Calculated properties

Pt-Cu compound PtCu₆ (R-3m, No. 166), (10-11) surface, 3.5 Å thick / DFT-PBEsol (remark: doubtful) / D(E) averaged from about 0.2 eV below to about 0.2 eV above E_F 0.269 states/eV per atom
molybdenum aluminum carbide Mo₂AlC (R3m, No. 160), (11-20) surface, 7.5 Å thick / DFT (LDA) / E_vac − E_F 4.4 eV
CsSnFBr2 (P21/m), (010) surface, 6.6 Å film / DFT-r2SCAN (remark: doubtful: the cells may differ in a second way, such as a distortion that only some of them made, so their differences needn't come from the stated change) / ionisation energy 6.0 eV
Mg-Sc-Pd compound MgScPd₆ (P4/mmm, No. 123) / DFT-HSE06 / atomic volume 16 Å³ per atom
H₄MnO₂Cl₂ (C2/m, No. 12) / DFT (LDA) (remark: not the ground state) / net magnetization 0.6 Bohr magnetons per atom
NaPdPS₄ (Fmmm, No. 69), neutral S-site vacancy, 28-atom supercell, referenced to the pure elements / WC (remark: doubtful: it includes the strain energy of another functional's geometry) / formation energy 1.7 eV
hafnium nickel arsenide HfNi₂As₂ (P-3m1, No. 164), (11-20) surface, 7.9 Å thick / vdW-DF-C09 / D(E) averaged from about 0.2 eV below to about 0.2 eV above E_F 0.664 states/eV per atom
strontium platinum silicide SrPt₃Si₂ (P6₃/mmc, No. 194), (10-10) surface, 3.6 Å thick / DFT-r2SCAN / γ_surf 1.6 J m⁻²